cleavage of SiHCl3* into SiCl3* + H* on a CoSi2(111) slab terminated by Si and pre-covered by 3.6 CO per nm², cell cross-section 1.12 nm^2 by rev-vdW-DF2 => length of the breaking Si-H bond in the transition state 1.70 angstrom, ν_imag of the transition state (magnitude, slab frozen) 556 1/cm, q_ads(TS), net Bader charge -0.26 e, ΔZPE‡ (forward) -0.09 eV